{"compound": "(001) potassium astatide surface", "space_group": "Fm-3m, no. 225", "system": "14.4 Å thin film", "method": "HSE", "γ_surf [J/m²]": 0.08}
{"compound": "Ag2CdGeSe2Te2", "space_group": "Fmm2", "method": "MACE-MPA-0+D3(BJ) (machine-learned potential)", "wavenumber of the lowest-lying optical phonon at the Brillouin zone centre (negative if imaginary) [cm^-1]": 20.56}
{"compound": "CoCrO4", "space_group": "Cmcm", "system": "(110) surface, 4.5 Å film", "method": "HSE", "γ_surf [J/m²]": 0.42}
{"compound": "(11-20) BaPdCuGa surface", "space_group": "R3m, no. 160", "system": "6.6 Å thin film", "method": "GGA-PBEsol", "density of states N(E) averaged over approximately EF ± 0.2 eV [states/eV per atom]": 0.532}
{"compound": "Ti3Ge2", "space_group": "P4/mbm", "system": "(100) surface, 10.1 Å film", "method": "MS0", "remark": "doubtful: it includes the strain energy of another functional's geometry", "γ_surf [J/m²]": 2.41}
{"compound": "BeZnS2", "space_group": "Pmn21", "method": "PET-MAD-S 1.6 (machine-learned potential)", "E_form [eV atom⁻¹]": -1.13}
{"compound": "Sc2NbZn", "space_group": "P4/mmm", "system": "(110) surface, 6.5 Å film", "method": "PBEsol+DMFT", "maximum long-time d-shell magnetic moment in the paramagnetic phase [μB]": 0.147, "largest equal-time local magnetic moment of any d shell [μB]": 1.814, "mass enhancement m*/m": 1.034}
{"compound": "Hf3Zr3FeBi2", "space_group": "P31m, no. 157", "system": "Na replacing Zr (NaZr), 1 out of 9", "method": "r²SCAN", "length of lattice vector a [Å]": 7.795, "c-axis lattice parameter [Å]": 3.748, "mean dopant–neighbour distance over the 13 closest atoms [Å]": 3.336, "per-atom volume change ΔV/V0 [%]": 1.575}
{"compound": "RhFeNi2O6", "space_group": "R3, no. 146", "system": "neutral Ni antisite on the Rh site (NiRh), 40-atom host supercell", "method": "r²SCAN", "net magnetic moment of the simulation cell (spin only) [μB]": 29, "maximum local spin moment [μB]": 3.864}
{"compound": "PbSnS2", "space_group": "R3m, no. 160", "method": "r²SCAN", "calculated widest DOS gap near the Fermi level EF [eV]": 0.591, "calculated highest occupied to lowest unoccupied eigenvalue gap [eV]": 0.591, "expt.": "PbSnS2 (Pnma): optical gap 1.05 eV"}
{"compound": "TiFePt14", "space_group": "P4/mmm, no. 123", "system": "neutral missing Pt atom (VPt) (site 5 of 5), 32-atom host supercell", "method": "r²SCAN", "mean radial shift ⟨Δr⟩ of the defect's first neighbours (negative if inward) [Å]": -0.063, "largest displacement of a host atom [Å]": 0.082}
{"compound": "(010) ScInAlN3 surface", "space_group": "C2/c, no. 15", "system": "14.0 Å thin film", "method": "GGA-PBEsol", "γ_surf [J/m²]": 2.24}
{"compound": "SrAl", "space_group": "Cmcm, no. 63", "system": "neutral O interstitial defect (O_i), Al-rich case, periodic cell with 32 atoms", "method": "HSE", "remark": "doubtful: it includes the strain energy of another functional's geometry", "defect formation energy [eV]": -4.97}
{"compound": "VSn3S8", "space_group": "R-3m, no. 166", "method": "OFR2", "density of states N(E) averaged over approximately EF ± 0.4 eV [states/eV per atom]": 0.383, "electron spin polarization in an energy window around EF [%]": 63.43, "maximum local spin moment [μB]": 0.971}
{"compound": "TaPd6Al", "space_group": "P4/mmm, no. 123", "system": "neutral missing Ta atom (VTa), 32-atom host supercell", "method": "SOGGA11", "density of states N(E) averaged over approximately EF ± 0.4 eV [states/eV per atom]": 0.610}
{"compound": "HfSn2Se6", "space_group": "R-3, no. 148", "system": "nanosheet, 2 monolayers", "method": "r²SCAN+D3(BJ)", "electron affinity (EA) [eV]": 5.73}